Computed values

reaction Sc(cyclo[CCHCHCHCH])(Cp)* → Sc(Cp)* + cyclo[CCHCHCHCH]* on Sc/Si-terminated ScSi(010) (axes c < a < b)
functional: RPBE//rev-vdW-DF2
remark: a much lower path may exist; no saddle, and the path may rise further
peak energy of the proposed reaction pathway with respect to the adsorbed reactant: 2.28 eV

Ir interstitial in a-MgSiO3, charge state +1, averaged over cells
functional: r2SCAN+rVV10 on r2SCAN geometries
remark: not checked against measurements; a learned potential made the glass
migration barrier over 10 Å from the lowest-energy site: 2.63 eV

fcc Cu Σ3(112)[1-10] symmetric tilt GB with Co solute, replacing Cu, 3.19 solute atoms per nm²
functional: LDA + Landauer transport
remark: the same calculation in r2SCAN missed its lab check on pure metals' clean boundaries; the solute hardly binds there; the solute's site lies off the boundary plane; the functionals differ widely on the added resistance; what a magnetic solute adds depends strongly on the functional; may not be converged
spin-up specific resistance: 0.266 fΩ m²
AR_↓: 1.39 fΩ m²

Si vacancy near the interface of SiO2 on the (1-100) face of 4H-SiC, in 4H-SiC at 1.0 Å from interface 1, a (3C, 1O)-coordinated site
functional: TASK
remark: one site in one model; one charge is only metastable; the defect moves or rebonds away from this site; includes a wider rearrangement of the stack; its rebonding leaves an atom further out short of a bond; not converged with the cell's size; the same calculation in HSE06 missed its lab check
thermodynamic transition level ε(-1/-2) relative to the 4H-SiC valence band maximum: 3.68 eV

amorphous In-Ga-O with In:Ga = 1:5, O atom (bonded to 2 In and 1 Ga; 3.09 Å from the defect) at interstitial H (charge -1; as a hydroxyl; nearest metals Ga at 2.5 Å, In at 2.7 Å, Ga at 2.7 Å, Ga at 2.9 Å and Ga at 2.9 Å)
functional: LAK on r2SCAN geometries
remark: such values missed their lab check; a learned potential made the glass; metals trap two of the electrons, and in HSE06 such forms are almost never as stable as charge +1
¹⁷O quadrupolar coupling constant C_Q: 5.55 MHz

amorphous Ta2O5, one triplet O2 molecule, at one cell's bottleneck, in a ring of 6 Ta and 6 O atoms, centred 1.8 Å from the nearest atom of the undisturbed glass, closest contact O to O 2.25 Å, at the transition state
functional: r2SCAN+rVV10
remark: a learned potential made the glass; bonds of the glass change; the search can miss sites where the gas takes an electron or reacts; the barrier is only a lower bound for its path; one of the path's saddles is unconfirmed, so the barrier may be too low; a lower path may be missing
QTAIM charge of the molecule: -0.17 e
retained fraction of the free molecule's spin moment, m/m_free: 0.90
bond length r of the molecule: 1.245 angstrom
max. atomic displ. (host atoms): 0.97 angstrom
glass-network distortion energy ΔE_dist: 2.17 eV

monoclinic HfO2(001) on amorphous SiO2, Si atom (bonded to 3 O at 1.70 to 1.91 Å; 0.0 Å from the defect's centre; 1.4 Å into the amorphous SiO2 from the interface) at a regular Si atom (as a self-trapping site) (charge -2; 1.4 Å into the amorphous SiO2 from the interface) in a stack
functional: HSE06 hybrid DFT
remark: one small model of the interface; atoms move off their sites
q_IAO(Si) in the ground state: 0.83 e

aluminium nitride, complex of Al-site Mg and Al-site Si (Mg_Al–Si_Al), charge +1, spin 1/2, about C1 symmetry, nucleus: N with 3 Al at 1.90 to 1.91 Å and 1 Mg at 2.24 Å, with the most spin
functional: HSE06 hybrid DFT
spin-up minus spin-down p occupation in the atom's PAW sphere: 0.432 electrons

2×1-reconstructed clean Ge(001), reaction Si2Cl6(g) → Si2Cl5* + Cl* (dissociative adsorption; the two halves go to facing atoms of two dimer rows) at whichever two nearby dimer atoms give the lowest path (bare Ge and bare Ge), A = 2.56 nm² per surface cell
functional: r2SCAN+rVV10
remark: not checked against measurements
adsorption energy of the reactant before it reacts (negative values mean binding): -0.69 eV
ΔE_rxn from the separated reactants to the product: -1.51 eV
reaction energy at the most stable site found, from separated reactants to product: -1.96 eV

pristine (001) facet of C54-type TiSi2, surface Ti atom (bonded to 8 Si, and to N of the adsorbate; 0.1 Å above the adsorbate-free surface's top heavy atom) beside intact adsorbed MeNH2, adsorbed at an areal density of 0.64/nm²
functional: RPBE ΔSCF on r2SCAN+rVV10 geometries
remark: its lab check passed, but had no case like this; the thin slab distorts; the surface is metastable, as it has a lower form; its calibration, in a metal, may not carry over
Ti 2p3/2 core-level binding energy (CLBE, Fermi-level reference, aligned to one measured peak): 454.00 eV

unmodified GaN (10-10) surface, ordered monolayer of the carboxylic acid C13H26O2 (R-COOH → RCOO* + H*, R = dodecyl, H* on a surface anion), 3.04 × 10¹⁴ molecules/cm², 1 per cell
functional: r2SCAN+rVV10 on rev-vdW-DF2 geometries
remark: not checked against measurements
reaction energy per molecule relative to the uncoated surface and gas-phase molecules (negative = favorable): -4.59 eV

AlH(CH3)2Cl adsorbed on the Al-terminated NiAl(100) surface
functional: rev-vdW-DF2
remark: this method missed its lab check; a bond is so stretched that an adsorbate may be little more than its pieces; some starts fell apart, so it may be short-lived
formation energy (reference phases: Al(s), CH4(g), HCl(g), H2(g)): -2.26 eV

C (space group Fd-3m), Mo on C's site, charge +2, Mo relaxed off the site, no free-carrier scattering, 1e20 defects/cm³
functional: HSE06 (partly with r2SCAN force constants) + T-matrix and Boltzmann transport
remark: the same calculation in r2SCAN missed its lab check on dopants that give free carriers; from a small supercell, whose images affect the defect strongly
⟨τph-def⁻¹⟩ at 4 THz: 4.1 ns⁻¹
⟨τph-def⁻¹⟩ at 6 THz: 69 ns⁻¹
⟨τph-def⁻¹⟩ at 8 THz: 880 ns⁻¹
⟨τph-def⁻¹⟩ at 12 THz: 110 ns⁻¹
⟨τph-def⁻¹⟩ at 16 THz: 170 ns⁻¹
⟨τph-def⁻¹⟩ at 24 THz: 180 ns⁻¹

gaseous Nb(O)Et3, name: triethyloxoniobium
functional: ωB97X-D3(BJ)
Nb–O interatomic distance: 1.689 angstrom
center–ligand internuclear distance R(Nb–C): 2.151 angstrom
C-Nb-C bond angle (min.): 110 degrees
∠(C–Nb–C)_max: 112 degrees
minimum bond angle θ(C–Nb–O): 106 degrees
largest C–Nb–O bond angle: 109 degrees

rock-salt lead(II) selenide, C interstitial (C_i)
functional: DD-RSH-CAM
nearest-neighbor C-Se distance (charge state +2): 1.98 angstrom
nearest-neighbor C-Se distance (charge state +1): 1.80 angstrom
nearest-neighbor C-Se distance (charge state 0): 1.83 angstrom
nearest-neighbor C-Se distance (charge state -2): 1.91 angstrom

monoclinic hafnium dioxide (space group P2_1/c), complex of Hf-site Mg and Hf-site Zr (Mg_Hf–Zr_Hf), defect charge of 0
functional: r2SCAN meta-GGA
O Bader charge (one atom, 1.2 Å from the defect center): -1.32 e
O Bader charge (one atom, 1.5 Å from the defect center): -0.77 e
O Bader charge (one atom, 2.1 Å from the defect center): -0.74 e
O Bader charge (one atom, 2.4 Å from the defect center): -1.30 e
O Bader charge (one atom, 2.6 Å from the defect center): -1.37 e
O Bader charge (one atom, 2.8 Å from the defect center): -1.34 e

aqueous cleavage of the Si-O bond of Si(OH)3-OH by water (helped by H2PO4⁻), associative attack at 1 molar etchant, with 3 more water molecules included explicitly
functional: ωB97M-V/SMD//B3LYP-D4
remark: this method missed its lab check
complexation free energy at 25 °C (reactant complex minus separated reactants): 1.9 kJ mol⁻¹
free-energy difference at 25 °C (first intermediate, an adduct, minus separated reactants): 59.1 kJ mol⁻¹
Gibbs energy ΔG of transition state 2 (transfer of hydrogen) relative to the infinitely separated reactants at 25 °C: 59.4 kJ mol⁻¹
Gibbs free energy change from the separated reactants to the second intermediate, an adduct, at 25 °C: 48.7 kJ mol⁻¹
ΔG(TS3, Si–O cleavage) vs. separated reactants at 25 °C: 53.3 kJ mol⁻¹
relative free energy of the product complex (PC) at 25 °C, with the sum of the isolated reactants set to zero: 11.4 kJ mol⁻¹

amorphous indium zinc oxide (1:5 In:Zn) with one O replaced by Cl, averaged across sites
functional: DD-PBE0
remark: a learned potential made the glass; not checked against measurements; a lower hop is often missed; one hop doesn't show how mobile it is; the sites that gave a value needn't be typical
lowest energy barrier for one Cl jump between sites at charge state +1: 1.23 eV

self-supporting (101)-cut sheet of tetragonal anatase (I41/amd) TiO2 made up of 6 layers of cations, 2x1 cell, bare film, Nd-doped at 2 Ti sites with 1 O vacancy, cell area 39 Å², dopants in the 2nd cation layer
functional: PBEsol on r2SCAN+rVV10 geometries
remark: not checked against measurements; includes a move of the O vacancy to the surface
solution energy (taking up hexagonal Nd2O3 and giving off rutile TiO2): 0.611 eV per Nd
doping-induced change in the vacuum level difference (dopant-side surface minus opposite surface): -0.23 eV

elemental silicon, Se-vacancy complex (Se_Si–V_Si), global-minimum configuration found for each charge state
functional: r2SCAN meta-GGA
remark: the spin is unsure
P_min (q = 0), lowest principal value of the elastic dipole tensor Pij (P > 0 for expansion): -8.7 eV
P2 (q = 0), elastic dipole tensor eigenvalue with P1 ≤ P2 ≤ P3 (positive for expansion): -8.7 eV
largest principal value of the elastic dipole tensor in charge state 0 (positive for lattice expansion): 0.3 eV

single Nb atom on unsupported 1H-phase MoSe2 monolayer with a pore left by removing one Mo and its full shell of six Se
functional: RPBE on r2SCAN+rVV10 geometries
remark: not checked against measurements; the empty opening is metastable; leaving the opening costs more
barrier to cross the sheet from its landing position: 0.78 eV

gas-phase reaction Ti(OMe)3(OiPr) → Ti(OMe)3 + OiPr
functional: PBE0-D3(BJ)
remark: not checked against measurements
entropy of reaction, ΔS_rxn (T = 298 K, P = 1 bar): 188 J/(mol K)

the reaction Si2H6* → SiH3SiH2* + H* on Ru/Si-terminated CsCl-type RuSi(110) precovered with 2.1 tmm per nm², 0.97 nm² cell, tmm: trimethylenemethane
functional: optB88-vdW//rev-vdW-DF2
remark: the same calculation in rev-vdW-DF2 missed its lab check on clean surfaces' barriers; a bond is so stretched that an adsorbate may be little more than its pieces
reverse activation energy relative to the separately adsorbed products: 0.76 eV

gaseous WH2F3, name: trifluorodihydridotungsten
functional: binary-encounter-Bethe (BEB) theory on G0W0 levels//ωB97X-D3(BJ)
remark: not checked against measurements
⟨σ_ion v⟩ for Maxwellian electrons at kT_e = 2 eV: 1.3e-16 m³/s
⟨σ_ion v⟩ for Maxwellian electrons at kT_e = 3 eV: 1.1e-15 m³/s
⟨σ_ion v⟩ for Maxwellian electrons at kT_e = 5 eV: 8.1e-15 m³/s
⟨σ_ion v⟩ for Maxwellian electrons at kT_e = 10 eV: 4.9e-14 m³/s